## CuAu-I ordered InGaAs2 [P-4m2], Si on In's site next to a vacancy of Ga, In and Ga in alternate (001) planes (the real alloy is mostly random), charge -2, C1 symmetry, local vibrational mode: the highest of 3
r²SCAN results
isotope shift of the harmonic wavenumber (³⁰Si in place of ²⁸Si at the defect's Si): -10.5 cm-1

## monoclinic HfO2 [P21/c], N on O's site next to Sn on Hf's site, in its lowest form at each charge
r²SCAN results
remark: not checked against measurements
relaxation volume (charge -1, Fermi level at the valence band top): 4.8 Å³
relaxation volume (charge -1, Fermi level at the conduction band bottom): 3.9 Å³
slope of the formation energy with tensile biaxial strain in the (001) plane (charge -1, Fermi level at the valence band top): -32 meV/%
slope of the formation energy with tensile strain under uniaxial stress along [100] (charge -1, Fermi level at the valence band top): -68 meV/%

## amorphous indium gallium oxide with an atomic In:Ga ratio of 1:2, O atom (bonded to 1 In and 2 Ga; 2.69 Å from the defect) at an O vacancy holding one H (charge -1; as H on metal; the missing O was bonded to 3 Ga; nearest metals Ga at 1.6 Å, In at 2.2 Å, Ga at 2.3 Å, Ga at 2.9 Å and Ga at 3.4 Å)
LAK on r²SCAN geometries results
remark: such values missed their lab check; a learned potential made the glass; metals trap two of the electrons, and in HSE06 such forms are almost never as stable as charge +1; the sign means little, as η is near 1
quadrupole coupling C_Q of ¹⁷O: -5.44 MHz

## zircon-type HfSiO4, (P_Si + Ti_Hf) complex, charge +1, C2v symmetry, local vibrational mode: the only one
RPBE at r²SCAN's lattice results
remark: its lab check passed, but had no case like this; may lie within the host's longitudinal optical band
harmonic wavenumber: 1122 cm-1

## MoO2Cl2 adsorbed on Si-terminated Mo3Si(110) precovered with 11.8 O per nm², 1.35 nm² cell
rev-vdW-DF2 results
remark: this method missed its lab check on clean surfaces; the surface itself rearranges; the layer rearranges into a higher form than its reference, and a lower one may exist; it may split as it lands; the layer has a lower arrangement that the search missed
adsorption energy (negative if bound): -1.24 eV
change in adsorption energy from the clean surface (positive if weaker): 1.73 eV

## Al_Ge at a Ge dangling bond with two Ge and one O back-bonds near the Ge(001)/GeO2 interface, 0.8 Å into the Ge from interface 1
HSE results
remark: one site in one model; the defect moves or rebonds away from this site; this method missed its lab check
isotropic Ge-73 hyperfine coupling of the atom with the most spin (charge state -1): -8.6 MHz

## short-circuited TiN(111)/HfO2(001)/TiN(111) capacitor with a polar Pca2_1 film and Ti-terminated electrodes, 8 cation planes thick, rock-salt TiN strained to fit the film, abrupt single-domain model, polarization counted from cubic fluorite, with 1 O removed for each outermost cation at its top interface, polarized away from the top interface
RPBE on r²SCAN+rVV10 geometries results
remark: not checked against measurements
shift of the top interface's electron barrier from the stoichiometric interface's: 0.18 eV

## HfC [Fm-3m], Sn migration by the vacancy mechanism, on Hf's site, paired with a vacancy of Hf
PBEsol on r²SCAN geometries results
remark: the same calculation in r2SCAN missed its lab check; a lower resting form isn't counted; a lower path may be missing
activation energy of diffusion at a fixed vacancy concentration: 4.18 eV

## (101)-oriented α-cristobalite SiO2 with 4.9 × 10¹⁴ surface NH2 groups/cm², Hf atom (bonded to 4 Cl, and to N and O of the surface) of intact adsorbed HfCl4, coverage 0.61 per nm²
PBEsol ΔSCF on r²SCAN+rVV10 geometries results
remark: its lab check passed, but had no case like this; one of several forms of this termination; the surface is metastable, as it has a lower form; its calibration, in a metal, may not carry over; less sure for a transition metal in a compound
core-level Hf 4f7/2 binding energy (from the vacuum level of the adsorbate-free surface, calibrated to one measured line): 21.41 eV

## V-doped 4H-SiC (P6₃mc, 1.3×10²¹ cm⁻³, 2.78% of Si sites substituted), periodic array of neutral dopants, site beside 4 C (quasi-cubic), at the undoped r2SCAN lattice, site symmetry m, no spin-orbit coupling
HSE06 on r²SCAN geometries results
remark: not checked against measurements; another form is close in energy, and other methods may prefer it
calculated mean energy of the lowest majority-spin V d level in the gap (above the valence band edge): 0.36 eV
calculated bottom of the lowest majority-spin V d level in the gap (above the valence band edge): 0.30 eV
calculated top of the lowest majority-spin V d level in the gap (above the valence band edge): 0.49 eV
filling of the lowest majority-spin V d level in the gap: 100 %
share on V of the lowest majority-spin V d level in the gap: 70 %

## InGaZnO4 (amorphous, low density, 5.24 g/cm³), H atom (neighbours Zn at 1.56 Å (which has 2 O), Zn at 1.99 Å (4 O); nearest O at 2.50 and 2.64 Å) at an O vacancy with one H 2.5 Å away (charge 0; as H on metal; the missing O was bonded to 1 Ga and 2 Zn; the metals nearest to the vacant site are Ga at 1.7 Å, Zn at 1.8 Å, Zn at 2.2 Å, Ga at 3.5 Å and Zn at 3.6 Å)
HSE06 on r²SCAN geometries results
remark: a learned potential made the glass; this form is never the stable one in HSE06
net s spin on the atom (in its PAW sphere): 0.017 electrons

## porous organosilicate glass (SiCOH) with two methyl groups to three Si (modelled as Si27C18O45H54), reaction Si-O + H2S → Si-SH + H-O of one molecule with one Si-O bond, at one 1.61 Å bond picked as typical, with the attacked Si bonded to 4 O, and the leaving O to 2 Si at an angle of 149° to the bond, before the molecule comes
r²SCAN+rVV10 results
remark: the glass is a bond-switching model
Bader charge of the attacked Si: 3.26 e
Bader charge of the leaving O: -1.65 e

## AlN, K_Al, net spin 0 μB at charge 0 and 1 μB at charge -1
HISS results
remark: the spin is unsure; may be a broken-symmetry spin state; such values missed their lab check
vertical emission energy if radiative (electron capture at charge 0): 3.49 eV
vertical photoionization energy (electron release from charge -1): 5.41 eV
vertical emission energy if radiative (hole capture at charge -1): 1.20 eV
vertical photoionization energy (hole release from charge 0): 3.13 eV

## titanium-doped silicon (Fd-3m) with a substitutional dopant concentration of 3.9×10²⁰ cm⁻³ (0.781 at.%), periodic array of neutral dopants, at the undoped r2SCAN lattice, no spin-orbit coupling
HSE06 on r²SCAN geometries results
remark: not checked against measurements
dopant scattering potential for electrons (rms matrix element times cell volume, between states 0.58 Å⁻¹ apart and 0.04 eV from the band edge): 44 eV Å³

## two adjacent substitutional P atoms on Se sites within the same Se layer of suspended single-layer 2H-WSe2
HSE results
remark: such values missed their lab check
transition level above valence band (0/-1): 0.59 eV
transition level below conduction band (0/-1): 1.49 eV
transition level relative to the vacuum level (0/-1): -4.89 eV
transition level above valence band (-1/-2): 1.52 eV
transition level below conduction band (-1/-2): 0.56 eV
transition level relative to the vacuum level (-1/-2): -3.96 eV

## Pca2₁ HfO2 with an uncompensated oxygen-vacancy concentration of 3.12% of the O sublattice, (001) film at -2% biaxial strain, Hf32O62 cell, uniform polarization reversal with oxygen crossing the cation planes, through Pbcm
r²SCAN+rVV10 results
remark: not checked against measurements
switching barrier: 135.2 meV per formula unit
energy of the reversed state relative to the start, with the dopants left in place: 0.0 meV per formula unit
spontaneous polarization (half the charge switched along c): 66.3 μC/cm²

## Si3Ge (P-4m2) with a substitutional Sb concentration of 1.9×10²⁰/cm³ (0.521% of Si lattice sites), ordered alloy, periodic array of neutral dopants, site beside 2 Si and 2 Ge, at the undoped r2SCAN lattice, site symmetry mm2, no spin-orbit coupling
TASK on r²SCAN geometries results
remark: not checked against measurements; another form is close in energy, and other methods may prefer it
number of free electrons per dopant: 1

## Ge(111), with one H on each top Ge atom, etch step (*Ge)3Ge(NH2) + HF(g) → (*Ge)2GeF(NH2) + *GeH (HF breaking the Ge-Ge back bond), 1.25 nm² cell
rev-vdW-DF2//r²SCAN+rVV10 results
remark: not checked against measurements
adsorption energy before reaction (negative if bound): -0.64 eV
reaction energy (from the separated reactants to the product): 0.48 eV

## pristine MgO (100) facet, Si atom (bonded to 2 H and 2 N, and to O of the surface) of intact adsorbed SiH2(NEt2)2, coverage 0.57 per nm²
PBEsol ΔSCF on r²SCAN+rVV10 geometries results
remark: not checked against measurements
core-level Si 2p3/2 binding-energy shift (relative to Si bonded to 2 H and 2 N in gaseous SiH2(NEt2)2): -0.85 eV

## a shorted capacitor of wurtzite Al0.67Sc0.33N (0001) between Mo(110) electrodes, 8 cation planes thick, ordered alloy with zigzag chains of the rarer cation, bcc Mo strained to fit the film, abrupt single-domain model, with Sc in place of all the outermost cations at its top interface, polarized toward the top interface
TASK on r²SCAN+rVV10 geometries results
remark: the same calculation in HSE06 missed its lab check
electron barrier (interface that the polarization points away from): 1.34 eV
electron barrier (interface that the polarization points toward): 2.69 eV
hole barrier (interface that the polarization points away from): 2.69 eV
hole barrier (interface that the polarization points toward): 1.34 eV

## pristine Cu2O (111) facet, S atom (in CH3O3S; bonded to 3 O and C; accepting an H bond from O) of reacted MeSO3H (split into CH3O3S (on Cu) and H (on O)), coverage 0.81 per nm²
r²SCAN on r²SCAN+rVV10 geometries results
remark: another termination may be more stable; the surface is metastable, as it has a lower form; includes a rearrangement of the slab; other products may be lower; less sure, as electrons probably drifted into a level that the hole pulls down
Bader charge of S (with the core hole, counting its charge): 2.33 e
adsorbate's gain of Bader electrons with the core hole (which overstates the charge transfer): 0.20

## the aqueous cleavage of the Ge-H bond of GeH2(GeH3)-H (a cluster model of germanium) by OH⁻ with N(CH3)4⁺, 3 further explicit waters, etchant at 1 mol/L, its parts already together, an alternative to the lowest path found, direct path with no adduct
LC-ωPBE-D3(BJ)/SMD//B3LYP-D4 results
remark: this method missed its lab check; ωB97M-V's barriers for Ge and SiGe are far above those from measured etch rates
Gibbs energy barrier at 25 °C (largest rise from the reactants or any minimum reached first): 127.0 kJ/mol

## the reaction Rh(acac)(cod)* + O* → Rh(CH3C(O)CHC(CH2)O)(cod)* + OH* on Rh(211) precovered with 7.9 O per nm², 1.78 nm² cell, acac: acetylacetonate, cod: 1,5-cyclooctadiene
harmonic transition-state theory on rev-vdW-DF2 results
remark: this method missed its lab check on clean surfaces' barriers; the surface itself rearranges; the layer rearranges into a higher form than its reference, and a lower one may exist; the barrier may be too high, as the path starts above the reactants' lowest state; may be too fast, as any rise to the separated fragments isn't counted
log10 of the forward rate constant in s⁻¹ (200 °C, per site at unit coverages): -5.3
log10 of the forward rate constant in s⁻¹ (300 °C, per site at unit coverages): -2.2
log10 of the forward rate constant in s⁻¹ (400 °C, per site at unit coverages): 0.0

## (001)-oriented polar orthorhombic Hf0.5Zr0.5O2 (space group Pca2_1) between short-circuited (110)-oriented molybdenum electrodes, 8 cation planes thick, ordered alloy, bcc Mo strained to fit the film, abrupt single-domain model, polarization counted from cubic fluorite, with Sr in place of all the outermost cations and 1 O removed for each outermost cation at its top interface, polarized away from the top interface
LDA on r²SCAN+rVV10 geometries results
remark: the same calculation in HSE06 missed its lab check
electron barrier (interface that the polarization points away from): 1.88 eV
electron barrier (interface that the polarization points toward): 1.22 eV
hole barrier (interface that the polarization points away from): 2.11 eV
hole barrier (interface that the polarization points toward): 2.77 eV

## 4H-SiC, (Cl_C + F_i) complex, 4H polytype, charge -1, spin 1/2, on the hexagonal site of C, about C1 symmetry, nucleus: Cl with 3 Si at 2.03 to 2.53 Å and 1 F at 2.20 Å, part of the defect, 2.53 Å from the atom with the most spin
PBEsol on HSE06 geometries results
remark: the isotropic part lacks core polarization; in a test radical the isotropic part was over 25% off the all-electron value
isotropic ³⁵Cl hyperfine coupling a: 15.2 MHz
axial ³⁵Cl hyperfine coupling b (A∥ = a + 2b): 2.21 MHz

## GaAs, (N_As + Sn_Ga) complex, charge 0, C3v symmetry
RPBE at r²SCAN's lattice results
mean distance from N to 3 Ga neighbours (for the defect's N, 64-site cell, one k-point): 2.053 Å

## β-Si3N4 [#176], Tc_Si, net spin 0 μB at charge -3 and 1 μB at charge -4, in a metastable form at charge -4
r²SCAN results
remark: one charge is never the lowest (negative U); an unsure charge correction; one charge would lose its carrier to a band; such barriers missed their lab check, and real ones can be far lower
classical capture barrier from the configuration-coordinate curves (electron capture at charge -3): 0.34 eV
Marcus capture barrier (electron capture at charge -3): 0.31 eV

## Mo(NH3)I2* dissociation to MoI2* + NH3* on β-Mo2N(001) (Mo/N termination)
rev-vdW-DF2 results
remark: the barrier may be far too high, as the path may not begin at the reactant's lowest pose
Mo-N distance in the transition state (breaking bond): 2.51 Å
magnitude of the transition state's imaginary frequency (rigid slab): 124 cm-1
net Bader charge on the adsorbate in the transition state: -0.41 e
zero-point correction to the forward barrier: -0.05 eV

## In-Ga-Zn oxide (amorphous, 3:2:1 metal atomic ratio), Ga atom (bonded to 4 O; 3.49 Å from the defect) at an O vacancy (charge 0; the missing O was bonded to 1 In, 2 Ga and 1 Zn; nearest metals Ga at 1.8 Å, In at 1.8 Å, Zn at 2.5 Å, Ga at 2.5 Å and Ga at 3.5 Å)
HSE06 on r²SCAN geometries results
remark: such values missed their lab check; a learned potential made the glass
quadrupole coupling C_Q of ⁷¹Ga: 2.4 MHz

## Gd-substituted polar orthorhombic Hf0.25Zr0.75O2 with Gd on 6.25% of cation sites and 1.56% of the O sites vacant to compensate it, stress-free, one quasi-random Zr23Hf7Gd2O63 cell
HSE results
remark: not checked against measurements
lattice constant a: 5.281 Å
lattice constant b: 5.071 Å
lattice constant c: 5.110 Å

## clean (110) surface of molybdenum, band of the C-O stretch of O bonded to C and two Mo (the lower in wavenumber of 2 such; one mode per cell) at the reacting site after the step CoCp(CO)2 → Co(C5H5)(CO)* + CO*, 1.1 nm² cell
r²SCAN+rVV10 results
remark: not checked against measurements; the product may have lower forms
infrared intensity (per cell, field normal to the surface): 3.3 km/mol

## amorphous indium zinc oxide with an atomic In:Zn ratio of 2:1, In atom (bonded to 6 O at 2.07 to 2.57 Å), defect-free, quenched sample 4
r²SCAN results
remark: such values missed their lab check, which had only other elements; a learned potential made the glass; the sign means little, as η is near 1
quadrupole coupling C_Q of ¹¹⁵In: 172 MHz
field-gradient asymmetry η: 0.94